Q: What does r2SCAN-D4//ωB97X-D3(BJ) give for gaseous Pt(CH3CH2O)F5 (remark: the singlet is spin-contaminated, so the true gap may be twice this; strong spin-orbit coupling is left out)?
A: The ΔE_ST (singlet minus triplet) is 7.9 kJ/mol.

Task: estimate the ωB97M-V//ωB97X-D3(BJ) result for gaseous MoCl2F2 (remark: the singlet is spin-contaminated, so the true gap may be twice this).
Answer: ΔE_ST (singlet minus triplet) 34.8 kJ/mol